DFT results

Crystal & Space group & System & Functional & Remark & Result \\
\hline
Pb3HfTi2O9 & Cmmm & - & SevenNet-0+D3(BJ) (machine-learned potential) & - & lowest optical phonon frequency at Γ (imaginary shown as negative) -175.7 cm^-1 \\
SnSiO4 & P-6m2 & - & rigid-ion Morse (force field) & without LO-TO splitting & highest optical phonon frequency at Γ 1046 cm^-1 \\
thorium osmium silicide ThOs2Si2 & I4/mmm & under uniaxial strain of +1.5% in the [001] direction & SevenNet-0 (machine-learned potential) & without LO-TO splitting & highest optical phonon frequency at Γ 332 cm^-1 \\
Hg2SeS & P-4m2 & - & revPBE+D3(BJ) & without LO-TO splitting & highest optical phonon frequency at Γ 229 cm^-1 \\
potassium silver oxide KAgO & I4/mmm & - & DFT-LDA & - & electron band mass 0.55 m_e \\
cubic lanthanum scandate & - & - & PW91 & - & relative energy vs. the I4/mcm polymorph 128.6 meV atom⁻¹ \\
GaAl2Sb3 & P3m1 & +2.4% biaxial strain in the (10-10) plane & GW (G0W0 from PBE) & - & calculated energy gap 0.76 eV \\
intermetallic VPtNi & Imm2 & - & r2SCAN meta-GGA & doubtful: it includes the strain energy of another functional's geometry & heat of formation -0.45 eV per atom \\